formula	symmetry	case	theory	electron effective mass [m_0]
SnSiGeO6	P1	-3% biaxial strain in the (001) plane	r2SCAN+rVV10	0.45